First-principles data

## Al2ZnSnN4 (Pm)
DFT-PBEsol results
lowest zone-center optical phonon frequency (negative if imaginary): 109.6 cm⁻¹

## Al5 As2 Ga2 Sb5 (R3m, #160), under uniaxial strain of +2.4% in the [0001] direction
DFT (r2SCAN) results
mean atomic volume: 28 Å^3/atom

## ordered PtI₀.₅Br₁.₅ (P1, #1), -2% equibiaxial strain in (001)
hybrid DFT (HSE06) results
computed smallest valence-to-conduction band gap at the same k-point: 2.501 eV

## TiZrVSe6 (R3), on the lattice of TiZrSnSe6
r²SCAN+SOC results
density of electronic states g(E) within roughly 0.2 eV on either side of the Fermi level: 0.386 states/eV per atom
maximum atom-resolved spin moment: 1.532 μ_B
largest single-atom μ_orb (magnitude): 0.054 μ_B

## Ga1 Li1 Sc2 (I4/mmm, #139)
hybrid DFT (HSE06) results
density of electronic states g(E) within roughly 0.4 eV on either side of the Fermi level: 0.582 states/eV per atom

## GaAlSb2 (R3m), +2.4% biaxial strain in the (0001) plane
DFT (r2SCAN) results
unit-cell edge length a: 4.462 Å
unit-cell edge length c: 21.10 Å
crystal density: 4.660 g/cm³
average nearest-neighbor distance: 2.673 Å
shortest Ga nearest-neighbour distance: 2.666 Å
distance from gallium to the furthest atom in its first coordination sphere: 2.711 Å

## ordered Sc₄ZrMg₀.₅Zn₀.₅ (I4/mmm, #139)
DFT-PBEsol results
density of electronic states g(E) within roughly 0.4 eV on either side of the Fermi level: 1.373 states/eV per atom
arithmetic mean of the Voigt and Reuss shear moduli: 31.40 GPa
Hill-averaged Young's modulus: 80.89 GPa
C11: 90.51 GPa
C12: 42.29 GPa
C13: 56.93 GPa

## F3 H1 Li4 (Pm-3m, #221)
DFT (LDA) results
electron effective mass: 1.29 m₀